{"compound": "decomposition of adsorbed CHC(C)O to adsorbed CCO and adsorbed CH on the Mo(110) surface", "method": "optB88-vdW//rev-vdW-DF2", "remark": "the same calculation in rev-vdW-DF2 missed its lab check", "activation barrier from the adsorbed reactant [eV]": 0.52}
{"compound": "AlMe3 adsorbed on α-cristobalite SiO2(101) with 4.9 OCH3 per nm²", "system": "non-dissociative adsorption, θ = 0.61 nm⁻²", "method": "HSE06-D3//r2SCAN+rVV10", "remark": "not checked against measurements; at best metastable, as a reacted form is lower in r2SCAN+rVV10", "adsorption energy (against half a free Al2Me6 molecule) [eV]": -0.47}
{"compound": "amorphous InGaZnO4 of low density (5.24 g/cm³)", "system": "O atom (bonded to 1 In and 2 Ga; 3.73 Å from the defect) at an O vacancy (charge 0; the missing O was bonded to 1 In and 2 Zn; nearest metals Zn at 1.6 Å, In at 1.8 Å, Zn at 2.1 Å, Zn at 3.8 Å and In at 4.0 Å)", "method": "DFT (r2SCAN)", "remark": "such values missed their lab check; a learned potential made the glass", "quadrupole coupling C_Q of ¹⁷O [MHz]": 6.01, "field-gradient asymmetry η": 0.20}
{"compound": "isolated F⁰–Sr⁰ atom pair", "system": "lowest-energy state found, separate α and β spatial orbitals", "method": "scalar-relativistic r2SCAN", "expectation value of S² (1.6 Å apart)": 0.75, "expectation value of S² (1.8 Å apart)": 0.75}
{"compound": "reaction H2* → 2 H* on Al-terminated θ-CuAl2(001)", "method": "harmonic transition-state theory on RPBE//rev-vdW-DF2", "log10 of the forward rate constant in s⁻¹ (200 °C)": 2.8, "log10 of the forward rate constant in s⁻¹ (300 °C)": 4.0, "log10 of the forward rate constant in s⁻¹ (400 °C)": 4.7, "log10 of the backward rate constant in s⁻¹ (300 °C, per site at unit coverages)": 6.2, "log10 of the reaction probability per collision from the gas (300 °C)": -7.8}
{"compound": "gas-phase reaction MoH5 → MoH4 + H", "method": "PBE0-D3(BJ)", "Mo-H distance to the leaving ligand in the reactant [Å]": 1.702, "total Wiberg-Mayer bond order to the leaving ligand": 0.95, "relaxed force constant of the bond that breaks [N/m]": 209, "Bader charge on the leaving ligand in the reactant [e]": -0.38, "electronic dissociation energy to unrelaxed fragments [kJ/mol]": 261}
{"compound": "layered hexagonal (held flat) AlN with Nd on 25% of the cation sites", "system": "stress-free, one quasi-random Al36Nd12N48 cell", "method": "r2SCAN+rVV10", "remark": "not checked against measurements", "lattice constant a [Å]": 3.502, "lattice constant c [Å]": 4.562}
{"compound": "conversion of adsorbed C2H5 and adsorbed oxygen into adsorbed C2H4 and adsorbed OH on Ru(10-11)", "method": "harmonic transition-state theory on optB88-vdW//rev-vdW-DF2", "remark": "the same calculation in rev-vdW-DF2 missed its lab check on barriers; a lower path, on which other bonds change too, may exist", "log10 of the forward rate constant in s⁻¹ (200 °C, per site at unit coverages)": 0.8, "log10 of the forward rate constant in s⁻¹ (300 °C, per site at unit coverages)": 2.8, "log10 of the forward rate constant in s⁻¹ (400 °C, per site at unit coverages)": 4.3, "log10 of the backward rate constant in s⁻¹ (300 °C, per site at unit coverages)": 4.1}
{"compound": "cubic Sc2O3", "space_group": "#206", "system": "v_O center, lowest formation energy configuration for each q", "method": "DD-r2SCAN", "remark": "not checked against measurements", "lowest principal value of the elastic dipole (positive if it expands the crystal) (charge 0) [eV]": -0.4, "middle principal value of the elastic dipole (positive if it expands the crystal) (charge 0) [eV]": -0.1, "highest principal value of the elastic dipole (positive if it expands the crystal) (charge 0) [eV]": 1.0}
{"compound": "the aqueous cleavage of the Nb-N bond of NbO(OH)2-NHNbO(OH)2 (a cluster model of the oxidised surface of a nitride of Nb) by HF with H3O⁺", "system": "3 further explicit waters, etchant at 1 mol/L, its parts already together, a path on which the metal first binds the new group", "method": "ωB97M-V/SMD//B3LYP-D4", "remark": "this method missed its lab check; includes the metal's uptake of water; the metal may hold too few waters; forms with a further bridge, which can be much lower, were left out", "Gibbs energy of the reactant complex relative to the separated reactants (25 °C) [kJ/mol]": -66.4, "Gibbs energy of the first transition state relative to the separated reactants (Nb-F forms and H transfer, 25 °C) [kJ/mol]": -62.7, "Gibbs energy of the intermediate relative to the separated reactants (with the bond whole and a new group other than water on the metal, 25 °C) [kJ/mol]": -123.4, "Gibbs energy of the second transition state relative to the separated reactants (Nb-N breaks, 25 °C) [kJ/mol]": -77.2, "Gibbs energy of the product complex relative to the separated reactants (25 °C) [kJ/mol]": -180.6}
{"compound": "Si vacancy with added H near the interface of SiO2 on Si(001) (model 3)", "system": "in the silicon, 3.4 Å away from interface 1", "method": "hybrid DFT (HSE06)", "remark": "one site in one model; a nearby site is lower; a lower state of another sort isn't counted; includes a wider rearrangement of the stack; not checked against measurements", "passivation reaction energy (negative if exothermic) exchanging atoms with H2 molecules (Fermi level at mid-gap of Si) [eV]": -0.43}
{"compound": "the reaction SiCl3OCH(CH2N(CH3)2)(CH3)* → SiCl2OCH(CH2N(CH3)2)(CH3)* + Cl* on Ni-terminated δ-Ni2Si(100) (axes b < a < c)", "method": "harmonic transition-state theory on optB88-vdW//rev-vdW-DF2", "remark": "the same calculation in rev-vdW-DF2 missed its lab check on barriers; it probably has a faster way to split; DFT didn't follow the whole path", "log10 of the forward rate constant in s⁻¹ (200 °C)": 8.4, "log10 of the forward rate constant in s⁻¹ (300 °C)": 9.0, "log10 of the forward rate constant in s⁻¹ (400 °C)": 9.5, "log10 of the backward rate constant in s⁻¹ (300 °C, per site at unit coverages)": -1.9, "log10 of the reaction probability per collision from the gas (300 °C)": 0.0}